## Sc4IrPd2Zn [R-3m]
DFT-r2SCAN results
dip position in the reflection spectrum: 410 nm
reflectance at the dip: 30 %

## yttrium zirconium nitride Y$_4$ZrN$_5$ [I4/m, tetragonal]
DFT-r2SCAN results
dip position in the reflection spectrum: 710 nm
reflectance at the dip: 2 %

## intermetallic SrMgAuGa$_2$ [Imm2, orthorhombic]
DFT-r2SCAN results
dip position in the reflection spectrum: 690 nm
reflectance at the dip: 50 %

## Sr3In2Al2 [Immm]
DFT-r2SCAN results
dip position in the reflection spectrum: 580 nm
reflectance at the dip: 45 %

## intermetallic CaAuZnGa$_2$ [Imm2, orthorhombic]
DFT-r2SCAN results
dip position in the reflection spectrum: 670 nm
reflectance at the dip: 55 %

## intermetallic CaZnGa$_6$ [P4/mmm, tetragonal]
DFT-r2SCAN results
dip position in the reflection spectrum: 670 nm
reflectance at the dip: 63 %

## intermetallic Mg$_3$TiRh$_4$ [R-3m, rhombohedral]
DFT-r2SCAN results
dip position in the reflection spectrum: 410 nm
reflectance at the dip: 52 %

## Sc3Rh4Ga [R-3m]
DFT-r2SCAN results
dip position in the reflection spectrum: 420 nm
reflectance at the dip: 35 %

## intermetallic ZrNbRu$_2$ [P4/mmm, tetragonal]
DFT-r2SCAN results
dip position in the reflection spectrum: 740 nm
reflectance at the dip: 49 %

## Sr3Ga4 [Immm]
DFT-r2SCAN results
dip position in the reflection spectrum: 490 nm
reflectance at the dip: 40 %

## Ti$_4$CN$_3$ [R-3m, rhombohedral]
DFT-r2SCAN results
dip position in the reflection spectrum: 540 nm
reflectance at the dip: 26 %

## intermetallic Y$_2$AgGa$_3$ [P3m1, trigonal]
DFT-r2SCAN results
dip position in the reflection spectrum: 740 nm
reflectance at the dip: 51 %

## lithium palladium fluoride LiPdF$_6$ [R-3, rhombohedral]
DFT-r2SCAN results
dip position in the reflection spectrum: 570 nm
reflectance at the dip: 6 %

## Sr2Ni4GeAs3 [P-4m2]
DFT-r2SCAN results
dip position in the reflection spectrum: 440 nm
reflectance at the dip: 24 %

## intermetallic Hf$_3$Ir$_2$AuAl$_3$ [P-62m, hexagonal]
DFT-r2SCAN results
dip position in the reflection spectrum: 520 nm
reflectance at the dip: 50 %

## molybdenum chromium gallium carbide MoCrGaC [P-6m2, hexagonal]
DFT-r2SCAN results
dip position in the reflection spectrum: 520 nm
reflectance at the dip: 45 %

## lithium nickel silicide LiNi$_2$Si [Fm-3m, cubic]
DFT-r2SCAN results
dip position in the reflection spectrum: 390 nm
reflectance at the dip: 32 %

## barium copper tin phosphide BaCuSnP [P4/nmm, tetragonal]
r²SCAN+rVV10 results
dip position in the reflection spectrum: 470 nm
reflectance at the dip: 31 %

## Zr6MnAu2 [P-62m]
DFT-r2SCAN results
dip position in the reflection spectrum: 500 nm
reflectance at the dip: 47 %

## Y8ZnP3Te4 [R-3m]
r²SCAN+rVV10 results
dip position in the reflection spectrum: 630 nm
reflectance at the dip: 23 %

## La2Pt6P3 [I41/amd]
DFT-r2SCAN results
dip position in the reflection spectrum: 490 nm
reflectance at the dip: 40 %

## SrAuCd [Pnma]
DFT-r2SCAN results
dip position in the reflection spectrum: 490 nm
reflectance at the dip: 54 %

## intermetallic LaCu$_2$Zn$_4$ [I4/mmm, tetragonal]
DFT-r2SCAN results
dip position in the reflection spectrum: 580 nm
reflectance at the dip: 58 %

## magnesium scandium sulfide MgSc$_2$S$_3$ [Pnma, orthorhombic]
DFT-r2SCAN results
dip position in the reflection spectrum: 470 nm
reflectance at the dip: 4 %